compound	case	theory	remark	result
bromellite (BeO)	Cr$_{\mathrm{i}}$, at the chemical-potential limit giving the lowest formation energy, Δμ(Cr) = 0 eV (elemental reference)	r2SCAN with HSE06 band edges	a lower state may be missing; the guest may have taken a host atom's site; not checked against measurements	formation energy in the -1 charge state with the Fermi level at the valence band maximum 19.17 eV
atomic I on Al–Sc-terminated Al$_3$Sc(111) in the presence of 6.0 preadsorbed I per nm²	surface cell area 1.16 nm²	optB88-vdW//rev-vdW-DF2	the same calculation in rev-vdW-DF2 missed its lab check on clean surfaces	binding energy to the surface (negative if bound) -2.21 eV; ΔΔE_ads vs. clean surface (positive = weaker binding) 0.85 eV
Hf adatom on free-standing monolayer 2H-MoSe$_2$	-	HSE06 hybrid DFT	the same atoms are lower as another defect; a charge is only barely stable; such values missed their lab check	trap level E$_t$ − E$_v$ (0/-) 1.85 eV; trap depth E$_c$ − E$_t$ (0/-) 0.13 eV; defect level ε(0/-1) with respect to the vacuum level -3.88 eV
polar orthorhombic (Pca21) Hf0.5Zr0.5O2 with Ce on 12.5% of the cation sites	(111) film at 0% biaxial strain, one quasi-random Hf14Zr14Ce4O64 cell, uniform polarization reversal with oxygen crossing the cation planes, through Pbcm	r2SCAN+rVV10	-	transition-state volume per cation 33.92 Å³; calculated band gap E$_g$ (at the transition state) 2.2 eV
NH$_3$-assisted hydrolysis of the Si–O bond in the silicon oxynitride cluster model Si(NH$_2$)$_2$(OH)-OSiH$_3$ in aqueous solution	associative pathway, 3 additional explicit waters, etchant concentration 1 mol/L	ωB97M-V/C-PCM//B3LYP-D4	this method missed its lab check	G(INT3, adduct) − G(separated reactants) at 25 °C 4.7 kJ mol⁻¹; free energy of TS4 (2 hydrogen transfers) relative to the isolated reactants at 25 °C 39.6 kJ mol⁻¹; Gibbs free energy change from the separated reactants to the fourth intermediate (an adduct) at 25 °C 24.6 kJ mol⁻¹; Gibbs energy of the fifth transition state relative to the separated reactants (Si-O forms, 25 °C) 72.7 kJ/mol; ΔG of the fifth intermediate (adduct) vs. separated reactants at 25 °C -5.8 kJ mol⁻¹; G$_{rel}$ of the 6th TS (Si–O bond scission, T = 25 °C, zero at separated reactants) 62.0 kJ mol⁻¹
hydrogen-terminated germanium (111) with one Ge-H bond per top-layer atom	etch step (*Ge)GeF3 + H2O(g) → *GeH + GeF3(OH)(g) (H2O breaking the last Ge-Ge back bond), 1.25 nm² surface cell	rev-vdW-DF2//r2SCAN+rVV10	not checked against measurements	adsorption energy E$_{ads}$ before reaction (negative = exothermic) -0.30 eV; net energy change from isolated reactants to isolated products 0.76 eV; reaction energy ΔE$_r$ (free reactants to adsorbed products, desorption excluded) 0.53 eV; desorption energy of the gas-phase product 0.23 eV
gaseous Sc(NHMe)3	name: tris(methylamido)scandium	ωB97M-V//ωB97X-D3(BJ)	not checked against measurements; the ion is at best metastable	electron affinity E(optimized neutral) − E(optimized anion) -0.01 eV; vertical detachment energy of the anion 0.33 eV
SiO$_2$(101) (α-cristobalite, 4.9 single silanols/nm²)	band of the O-H stretch of hydrogen-bonded OH bonded to Ge (mixed with the O-H stretch of hydrogen-bonded OH bonded to Si; the lower in wavenumber of 2 such; one mode per cell) at the reacting site before the step Ge-O-H* + Hf(NMe2)4 → Ge-O-Hf(NMe2)3* + HNMe2 (earlier: GeCl4 binds at O-H and loses Cl as HCl, then H2O replaces the grafted group's Cl with OH, releasing HCl (three times)), cell area 1.6 nm²	DFT (PBEsol)	not checked against measurements	IR intensity per cell from the dynamic dipole normal to the surface 2.2 km/mol
GaN(000$\bar{1}$):H	reaction GaH(g) → GaH* (adsorption of a growth species), 0.75 ML H coverage, 1.05 nm² surface cell	rev-vdW-DF2//r2SCAN+rVV10	not checked against measurements	adsorption energy E$_{ads}$ (negative if bound) -1.33 eV
amorphous mixed oxide of indium, gallium and zinc in the atomic proportions 1:2:1	O atom (bonded to 3 Ga and 1 Zn; 3.17 Å from the defect) at an O vacancy (charge +2; the missing O was bonded to 1 In and 2 Ga; nearest metals In at 2.4 Å, Ga at 2.4 Å, Zn at 2.7 Å, Zn at 2.8 Å and Zn at 3.0 Å)	r2SCAN meta-GGA	such values missed their lab check; a learned potential made the glass; the sign means little, as η is near 1	nuclear quadrupole coupling constant C_Q of ¹⁷O -1.61 MHz; η$_Q$ 0.96
α-Al$_2$O$_3$	Li$_{\mathrm{Al}}$, total magnetic moment 1 μB for q = -1 and 0 μB for q = -2	HSE06 hybrid DFT	such energies were too low in their lab check	vertical transition energy for radiative electron capture, initial charge state -1 5.14 eV; vertical photoionization energy for electron emission from charge state -2 7.67 eV; vertical luminescence energy for valence-band hole capture, initial defect charge -2 0.45 eV; Franck-Condon photoionization energy for hole release from charge -1 2.98 eV
initially bare monoclinic WO$_3$ (001) surface at a HF coverage of 3.7 nm⁻²	1.08 nm² surface cell	HSE06//r2SCAN+rVV10	-	valence band maximum of the slab's upper half relative to vacuum -9.13 eV; E$_{CBM}$ − E$_{vac}$ for the slab's top half -6.09 eV
amorphous HfO2 with 6.7 OH per nm², then modified (added HCl: 3.3 per nm²)	recoil ejection of HfCl(OH2) from the surface, kick along the outward normal to the group fragment of 1 Hf, 1 Cl, 1 O and 2 H as a whole, which has 5 Hf-O bonds to the surface and whose Hf lies 2.37 Å below the highest atom, 1.19 nm² cell at 0 K, one trajectory after a recoil of 11.6 eV, the departing fragment being the kicked atoms with any ligands that hung on them, less any that have broken away	r2SCAN molecular dynamics	may be off, as the trajectory didn't conserve energy well; a learned potential made the glass	local magnetic moment of the ejected fragment (atomic spheres) at 17.8 fs 0.00 μB; local magnetic moment of the ejected fragment (atomic spheres) at 37.3 fs 0.00 μB; local magnetic moment of the ejected fragment (atomic spheres) at 61.3 fs 0.00 μB; local magnetic moment of the ejected fragment (atomic spheres) at 94.3 fs 0.00 μB; local magnetic moment of the ejected fragment (atomic spheres) at 140.8 fs 0.00 μB; local magnetic moment of the ejected fragment (atomic spheres) at 206.8 fs 0.00 μB
the second intermediate in the aqueous cleavage of the Si-N bond of SiF3-NHCH3 (a cluster model of SiCN) by OH⁻	3 further explicit waters, etchant at 1 mol/L, associative path; at this point: adduct	B3LYP-D4/C-PCM	-	d(Si–N) for the bond to the leaving group 1.733 Å; length of the new Si-O bond 1.687 Å; angle between the newly formed bond and the leaving-group bond 124 degrees
amorphous In-Ga-Zn oxide (In:Ga:Zn = 3:1:1)	O atom (bonded to 3 In and 1 Zn; 2.97 Å from the defect) at an O vacancy (charge 0; the missing O was bonded to 2 In and 1 Ga; nearest metals In at 1.4 Å, Ga at 1.8 Å, In at 2.9 Å, In at 3.3 Å and Zn at 3.5 Å)	r2SCAN meta-GGA	not checked against measurements; a learned potential made the glass; includes a lasting rearrangement of the glass; with the core hole its sign may differ	O 1s XPS binding energy shift (initial-state approximation) referenced to the mean of all O sites in the defect-free film 0.15 eV; O 1s binding energy shift without final-state effects, relative to the same atom in the absence of the defect 0.20 eV
bare Si(100), with buckled dimers (p(2×2))	Cl atom (in Cl3W; bonded to W, and to Si of the surface; one of 2 alike) of reacted WCl5 (split into Cl3W (on Si) and 2 × Cl (on Si)), coverage 0.85 per nm²	r2SCAN+rVV10	other products may be lower	Cl-W bond distance 2.47 Å; Cl–Si bond length to the surface 2.22 Å; vertical distance above the highest heavy atom of the adsorbate-free surface 1.5 Å
fluorinated ($\bar{1}$11) surface of monoclinic ZrO$_2$ (18.0 F per nm²)	etch step *ZrF4 + HCl(g) → *ZrF4-Cl + H (on 1 O), where Cl is shared with Zr (HCl splitting its H-Cl bond), r(Zr–O) 1.97, 1.99 and 2.24 Å, r(Zr–F) 2.02, 2.07, 2.16 and 2.36 Å in the initial state, 1.33 nm² cell	rev-vdW-DF2//r2SCAN+rVV10	not checked against measurements; the product is barely a minimum; the surface is metastable, as it has a lower form	relative energy of the product (separated reactants = 0) 1.21 eV
(001) BaTiO$_3$/BaZrO$_3$ perovskite SL	2 and 2 cation planes in turn, stress-free, space group Pnc2, pseudocubic axes a ≤ b	r2SCAN+rVV10	not checked against measurements; the cell is polar, so this may be a frozen ferroelectric's response	ionic polarization P$_{ion}$ (nominal charges) 17.8 μC/cm2
GaAs:Sn (F-43m, N_Sn = 6.9×10²⁰ cm⁻³, 3.12% of As sites)	periodic dopants in the neutral charge state, lattice vectors of the r2SCAN-relaxed undoped host, spin-orbit effects omitted	LAK on r2SCAN geometries	not checked against measurements	energy of the VBM above the Fermi level for the undoped host at the same hole concentration, assuming rigid bands 0.222 eV; D(E$_F$) for rigid bands of the pure host at matched hole density 4.9e+21 per eV per cm³
near-interface O vacancy in Al$_2$O$_3$/Ge(001)	0.6 Å into the amorphous Al2O3 from interface 2, the lower (001) face of Ge against Al2O3, at a site bonded to 1 Al + 2 Ge, Fermi level at the VBM of Ge, against O2 molecules	HISS	one site in one model; includes a wider rearrangement of the stack; not converged with the cell's size; not checked against measurements	formation energy for a defect charge of -2 6.14 eV
wurtzite AlN	Tc$_{\mathrm{Al}}$, charge -2, spin 2, about Cs symmetry, nucleus: Tc with 4 N at 2.13 to 2.28 Å, part of the defect and with the most spin	HSE06 hybrid DFT	not checked against measurements	e²qQ/h of ⁹⁹Tc 34.2 MHz; quadrupolar asymmetry parameter η$_Q$ 0.23
Al(CH3CH(CH2)CH3)(dmap) adsorbed on Al-terminated Ni2Al3(10-11)	dmap: 1-dimethylamino-2-propoxide	RPBE//rev-vdW-DF2	the same calculation in rev-vdW-DF2 missed its lab check	formation energy E$_f$ with respect to solid aluminum and gaseous CH$_4$, H$_2$O, NH$_3$ and H$_2$ 7.19 eV
HCO adsorbed on Mo(321) precovered with 3.0 (CH3)3CN per nm²	1.67 nm² cell	r2SCAN+rVV10//rev-vdW-DF2	the same calculation in rev-vdW-DF2 missed its lab check on clean surfaces; the layer has a lower arrangement that the search missed; the search may have missed a lower arrangement of the layer	ΔE$_{form}$ with CH$_4$, H$_2$O and H$_2$ gases as the energy reference 0.41 eV
β-Si$_3$N$_4$(0001) with NH$_2$ and NH coverages of 6.0 and 6.0 nm⁻²	loss peak (mostly the scissor of NH2 bonded to Si) in the infrared difference spectrum (after less before, reacting groups only, field normal to the surface, 20 cm-1 line width) of the step N-H* + Mo(NtBu)2(NMe2)2 → N-Mo(NtBu)2(NMe2)* + HNMe2, cell area 1.5 nm²	r2SCAN+rVV10	not checked against measurements; the product may have lower forms	infrared (IR) absorption intensity lost per simulation cell, as for one line of the same height 57 km/mol
non-crystalline In-Ga oxide of metal composition In:Ga = 1:2	O atom (bonded to 1 In and 2 Ga; 3.89 Å from the defect) at interstitial H (charge -1; as a hydroxyl; nearest metals Ga at 2.5 Å, Ga at 2.6 Å, In at 2.8 Å, In at 3.0 Å and In at 3.1 Å)	r2SCAN meta-GGA	not checked against measurements; a learned potential made the glass; metals trap two of the electrons, and in HSE06 such forms are almost never as stable as charge +1; includes a lasting rearrangement of the glass; without the cell's charged background, about 0.2 eV higher per unit of positive charge; with the core hole its sign may differ	O 1s XPS binding energy shift (initial-state approximation) referenced to the mean of all O sites in the defect-free film -0.21 eV; O 1s binding energy shift without final-state effects, relative to the same atom in the absence of the defect 0.13 eV
breaking of the silicon–oxygen bond of Si(OSiH$_3$)(OH)F-OSiH$_3$, a cluster mimicking SiO$_2$, by the F⁻ anion with the NH$_4$⁺ cation in water	microsolvated by 3 additional H2O, c(preassociated etchant) = 1 mol/L, associative path	r2SCAN-D4/SMD//B3LYP-D4	this method missed its lab check; the change with temperature is unreliable	log10(k$_{Eyring}$/s⁻¹) per bond at 80 °C with 1 mol/L pre-associated etchant 2.0
(Er + Ta)-doped rutile TiO$_2$ (16-f.u. cell, Ti sites substituted with 1 Er and 1 Ta)	space group Cm, lowest-energy configuration sampled, fully relaxed at zero pressure	DFT (PBEsol)	not checked against measurements; the rutile cell can't hold a distortion that may lower it	lowest optical phonon frequency at q = 0 (48-atom cell, no non-analytic correction) 39 cm^-1; highest Γ-point optical phonon frequency (48-atom cell, without LO-TO splitting) 821 cm^-1
SiH$_3$Cl* → SiH$_3$* + Cl* on Si-terminated IrSi(011) (b < a < c) with 5.1 F nm⁻² preadsorbed	surface cell area 1.57 nm²	optB88-vdW//rev-vdW-DF2	the same calculation in rev-vdW-DF2 missed its lab check on clean surfaces' barriers	E$_a$,rev (from separately adsorbed products) 2.43 eV; apparent activation energy relative to the gas-phase reactant 1.11 eV
perovskite SrTiO3 with 2 Nd for Sr and 2 Al for Ti in 8 formula units	one quasi-random cell, stress-free, space group Amm2, pseudocubic axes a ≤ b ≤ c	DFT-LDA	not checked against measurements	a-axis length 3.804 Å; cell parameter along the b axis 3.825 Å; c 3.825 Å; cell volume per formula unit 55.66 Å³; mean metal–anion–metal bridging angle between octahedra 167.1 degrees; largest deviation of α, β or γ from 90° 0.2 degrees
Ru(0001), with a quarter layer of O in hcp hollows (2×2)	C atom (bonded to 3 H and C) of intact adsorbed HNEtMe, coverage 0.99 per nm²	r2SCAN on r2SCAN+rVV10 geometries	-	ground-state q$_{Bader}$(C) 0.03 e
gaseous NbF4(NHtBu)	name: (tert-butylamido)tetrafluoroniobium	PBE0-D3(BJ)//ωB97X-D3(BJ)	not checked against measurements; the ion is at best metastable	adiabatic ionization potential 8.87 eV
interstitial H atom in the vicinity of the a-La$_2$O$_3$/a-HfO$_2$ interface	host a-La$_2$O$_3$, depth from interface 2: 6.3 Å, bonded neighbors: 1 O at q = +1, 4 La at q = -1	r2SCAN meta-GGA	one site in one model; a metastable level in HSE06; the H stays a proton, with its electrons on the stack's own atoms; the same calculation in HSE06 missed its lab check	E$_t$ − E$_v$ (+1/0), a-La$_2$O$_3$ 3.36 eV